Computed values

We ran HISS on NbWMoC3 [Amm2] and found that its volume is 10.5 Å^3/atom.